At the harmonic transition-state theory on RPBE//rev-vdW-DF2 level, the dissociation of adsorbed CH3N(C)CHCN(CH2)CH3 into adsorbed CH3N(C)CHCN(CH)CH3 and H on Co(0001) shows a lg(k_fwd/s⁻¹) at 200 °C of 8.4, a lg(k_fwd/s⁻¹) at 300 °C of 9.3, a lg(k_fwd/s⁻¹) at 400 °C of 9.9 and a base-10 logarithm of the per-site reverse rate constant in s⁻¹ at 300 °C and unit coverages of 5.7.
According to harmonic transition-state theory on r2SCAN+rVV10//rev-vdW-DF2, the ligand detachment step from Zn(C2H5)(hfac)* to Zn(C2H5)* + hfac* at the Rh(111) surface (hfac: hexafluoroacetylacetonate) (remark: the same calculation in rev-vdW-DF2 missed its lab check on barriers; the slab's lower magnetic state isn't used) has a lg(k_fwd/s⁻¹) at 200 °C of 9.2, a lg(k_fwd/s⁻¹) at 300 °C of 9.9, a lg(k_fwd/s⁻¹) at 400 °C of 10.3, a base-10 logarithm of the per-site reverse rate constant in s⁻¹ at 300 °C and unit coverages of 11.5 and a log₁₀ of the surface reaction probability per collision from the gas phase at 300 °C of 0.0.
According to harmonic transition-state theory on optB88-vdW//rev-vdW-DF2, conversion of surface-bound cyclo[C(CHC)CHCCHCHCH] to cyclo[C(CHC)CCCHCHCH] by O adatoms, with OH* as co-product, on Ru(10-11) (remark: the same calculation in rev-vdW-DF2 missed its lab check on barriers; the barrier may be too low, as DFT didn't follow the whole path) has a lg(k_f/s⁻¹) at 200 °C, site-normalised, unit coverages of -3.7, a lg(k_f/s⁻¹) at 300 °C, site-normalised, unit coverages of -0.7, a lg(k_f/s⁻¹) at 400 °C, site-normalised, unit coverages of 1.3 and a base-10 logarithm of the per-site reverse rate constant in s⁻¹ at 300 °C and unit coverages of 2.3.
At the harmonic transition-state theory on RPBE//rev-vdW-DF2 level, HCO* → CO* + H* on the Si/Ti-terminated C54-TiSi2(131) surface (lattice parameters a < b < c) shows a lg(k_fwd/s⁻¹) at 200 °C of 7.5, a lg(k_fwd/s⁻¹) at 300 °C of 8.5, a lg(k_fwd/s⁻¹) at 400 °C of 9.3 and a base-10 logarithm of the per-site reverse rate constant in s⁻¹ at 300 °C and unit coverages of 9.7.
At the harmonic transition-state theory on RPBE//rev-vdW-DF2 level, scission of SiCl2CH2CHCH2* into SiClCH2CHCH2* and Cl* on the (100) face of the δ phase of Ni2Si terminated by Ni (axes b < a < c) shows a lg(k_fwd/s⁻¹) at 200 °C of 9.3, a lg(k_fwd/s⁻¹) at 300 °C of 9.9, a lg(k_fwd/s⁻¹) at 400 °C of 10.4 and a base-10 logarithm of the per-site reverse rate constant in s⁻¹ at 300 °C and unit coverages of 10.9.
According to harmonic transition-state theory on rev-vdW-DF2, SiH(ads) → H(ads) + Si(ads) on Mo(110) at 6.2 nm⁻² Br precoverage (1.12 nm² cell) (remark: this method missed its lab check on clean surfaces' barriers) has a lg(k_fwd/s⁻¹) at 200 °C of 8.8, a lg(k_fwd/s⁻¹) at 300 °C of 9.6, a lg(k_fwd/s⁻¹) at 400 °C of 10.2 and a base-10 logarithm of the per-site reverse rate constant in s⁻¹ at 300 °C and unit coverages of 8.7.
According to harmonic transition-state theory on rev-vdW-DF2, the decomposition of chemisorbed or physisorbed AlH(CH3)2 to surface-bound Al(CH3)2 and H on Al/Ir-terminated IrAl(110) (remark: this method missed its lab check on barriers; a bond is so stretched that an adsorbate may be little more than its pieces; it probably has a faster way to split) has a lg(k_fwd/s⁻¹) at 200 °C of 10.5, a lg(k_fwd/s⁻¹) at 300 °C of 11.0 and a lg(k_fwd/s⁻¹) at 400 °C of 11.4.
At the harmonic transition-state theory on RPBE//rev-vdW-DF2 level, the reaction B2* → 2 B* on Si-terminated IrSi(011) (axes b < a < c) shows a lg(k_fwd/s⁻¹) at 200 °C of -1.7, a lg(k_fwd/s⁻¹) at 300 °C of 0.9, a lg(k_fwd/s⁻¹) at 400 °C of 2.7 and a base-10 logarithm of the per-site reverse rate constant in s⁻¹ at 300 °C and unit coverages of 7.9.
According to harmonic transition-state theory on optB88-vdW//rev-vdW-DF2, the reaction Ir(chd)* → Ir(cyclo[CH2CHCHCHCHCH])* + H* on Ir(111) (chd: 1,3-cyclohexadiene) (remark: the same calculation in rev-vdW-DF2 missed its lab check on barriers) has a lg(k_fwd/s⁻¹) at 200 °C of 8.0, a lg(k_fwd/s⁻¹) at 300 °C of 8.8, a lg(k_fwd/s⁻¹) at 400 °C of 9.3 and a base-10 logarithm of the per-site reverse rate constant in s⁻¹ at 300 °C and unit coverages of 7.4.
At the harmonic transition-state theory on r2SCAN+rVV10//rev-vdW-DF2 level, the reaction Al(CH3CH(CH2)CH3)2(N(CH3)2)* → Al(CH3CH(CH2)CH3)(N(CH3)2)* + CH3CH(CH2)CH3* on Al/Sc-terminated Al3Sc(111) (remark: the same calculation in rev-vdW-DF2 missed its lab check on barriers) shows a lg(k_fwd/s⁻¹) at 200 °C of 7.2, a lg(k_fwd/s⁻¹) at 300 °C of 8.2, a lg(k_fwd/s⁻¹) at 400 °C of 8.9, a base-10 logarithm of the per-site reverse rate constant in s⁻¹ at 300 °C and unit coverages of 5.6 and a log₁₀ of the surface reaction probability per collision from the gas phase at 300 °C of 0.0.
According to harmonic transition-state theory on optB88-vdW//rev-vdW-DF2, the decomposition of chemisorbed or physisorbed CH3CH(CH3)NCHCH3 to surface-bound CH3CH(CH3)NCCH3 and H on Ni/Si-terminated NiSi(111) (remark: the same calculation in rev-vdW-DF2 missed its lab check on barriers) has a lg(k_fwd/s⁻¹) at 200 °C of 8.4, a lg(k_fwd/s⁻¹) at 300 °C of 9.3, a lg(k_fwd/s⁻¹) at 400 °C of 10.0, a base-10 logarithm of the per-site reverse rate constant in s⁻¹ at 300 °C and unit coverages of 6.6 and a log₁₀ of the surface reaction probability per collision from the gas phase at 300 °C of 0.0.
According to harmonic transition-state theory on RPBE//rev-vdW-DF2, bond scission in SiH2N(CH3)2* to give N(CH3)2* and SiH2* on ZrSi2(021) with Si termination (axis convention c < a < b) has a lg(k_fwd/s⁻¹) at 200 °C of 3.8, a lg(k_fwd/s⁻¹) at 300 °C of 5.2, a lg(k_fwd/s⁻¹) at 400 °C of 6.2 and a base-10 logarithm of the per-site reverse rate constant in s⁻¹ at 300 °C and unit coverages of 3.9.
According to harmonic transition-state theory on rev-vdW-DF2, the reaction Al(CH3CH(CH2)CH3)2(Cp)* → Al(CH3CH(CH2)CH3)2* + (Cp)* on Al-terminated RuAl(100) (remark: this method missed its lab check on barriers; no saddle, and the path may rise further) has a lg(k_fwd/s⁻¹) at 200 °C of 11.3, a lg(k_fwd/s⁻¹) at 300 °C of 11.5, a lg(k_fwd/s⁻¹) at 400 °C of 11.6, a base-10 logarithm of the per-site reverse rate constant in s⁻¹ at 300 °C and unit coverages of 10.3 and a log₁₀ of the surface reaction probability per collision from the gas phase at 300 °C of 0.0.
At the harmonic transition-state theory on RPBE//rev-vdW-DF2 level, splitting of SiH2SiH2(ads) into 2 SiH2(ads) fragments over Si-terminated tetragonal MoSi2 (112) shows a lg(k_fwd/s⁻¹) at 200 °C of 0.1, a lg(k_fwd/s⁻¹) at 300 °C of 2.2, a lg(k_fwd/s⁻¹) at 400 °C of 3.7 and a base-10 logarithm of the per-site reverse rate constant in s⁻¹ at 300 °C and unit coverages of 3.2.
At the harmonic transition-state theory on RPBE//rev-vdW-DF2 level, the reaction Co(CO)2* → Co(CO)* + CO* on Co/Si-terminated CoSi(100) precovered with 8.5 SiCl per nm² (1.17 nm² cell) (remark: the layer rearranges into a higher form than its reference, and a lower one may exist; the search may have missed a lower arrangement of the layer; only an estimate, as no saddle converged) shows a lg(k_fwd/s⁻¹) at 200 °C of 12.2, a lg(k_fwd/s⁻¹) at 300 °C of 12.4, a lg(k_fwd/s⁻¹) at 400 °C of 12.5 and a base-10 logarithm of the per-site reverse rate constant in s⁻¹ at 300 °C and unit coverages of 3.2.
According to harmonic transition-state theory on rev-vdW-DF2, the reaction NH3* + Cl* → NH2* + HCl* on Al-terminated γ-TiAl(110) (remark: this method missed its lab check on barriers; a lower minimum lies just before the saddle) has a lg(k_f/s⁻¹) at 200 °C, site-normalised, unit coverages of -1.5, a lg(k_f/s⁻¹) at 300 °C, site-normalised, unit coverages of 0.9 and a lg(k_f/s⁻¹) at 400 °C, site-normalised, unit coverages of 2.6.